LDA predicts that a sheet of W2S3Te has a reciprocal of the direction-averaged inverse hole effective mass of 0.513 m_e.